Calculated properties

| Formula | Space group | System | Method | Remark | Result | experiment |
|---|---|---|---|---|---|---|
| 2H-WSe2 | P63/mmc | -0.75% biaxial strain in the (0001) plane | HSE06@PBE | - | calculated Eg (direct) 2.291 eV | unstrained WSe2 (2H, P63/mmc): smallest direct gap = 1.78 eV (single crystal, 117 K, A exciton series limit, n = 2 to 5, thickness above 200 nm, exciton absorption series) |
| AlLi | P-6m2, no. 187 | - | PBE+D3 | - | calculated band gap 0.00 eV | AlLi (NaTl type, Fd-3m): band gap = 0 eV (metallic, no gap) |
| GaBP2 | P-4m2 | - | PBEsol | - | formation energy -0.20 eV/atom | - |
| Ta2VC3 | Immm | +0.75% biaxial strain in the (100) plane | LDA | - | density of states N(E) averaged over approximately EF ± 0.2 eV 0.421 states/eV per atom; strain energy per atom 2.100 meV atom⁻¹; half-trace of the in-plane stress tensor (compression negative) 5.176 GPa | - |
| Ti₂HfMoSi₄ | Pmm2, no. 25 | at 4 GPa | PBE | doubtful | density of states N(E) averaged over approximately EF ± 0.2 eV 0.604 states/eV per atom | - |
| BN | P-6m2 | - | non-SCC DFTB+LJ (tight binding) | doubtful: it includes the strain energy of another functional's geometry | ΔE relative to P63/mmc 3433 meV atom⁻¹ | - |
| β-Li2SO4 | P21/c | -2% uniaxial strain along [010] | RPBE | - | calculated Eg (direct) 5.923 eV | - |
| RuPdSi₄ | R-3m, no. 166 | - | PET-OMat-S (machine-learned potential) | - | elastic stiffness constant C44 20.55 GPa | - |
| hexagonal zinc(II) sulfide | - | - | PET-OMat-S (machine-learned potential) | - | formation energy -0.82 eV/atom | ZnS (β, F-43m): formation enthalpy = -203 kJ/mol |
| GeSi2N4 | Pm | -1.6% uniaxial strain along [100] | LDA | - | calculated band gap 3.80 eV | - |
| Ti2GeSi3 | C222 | -0.75% uniaxial strain along [001] | r²SCAN | - | calculated band gap 0.00 eV | - |
| WReS₄ | P-6m2, no. 187 | at 1.5 GPa | rev-vdW-DF2 | - | density of states N(E) averaged over approximately EF ± 0.2 eV 0.584 states/eV per atom; maximum atom-resolved spin moment 0.000 μ_B | - |